Calculated properties

According to DFT-LDA, Fe₃CoB₄ in Cm has a magnetization M of 0.27 μB per atom.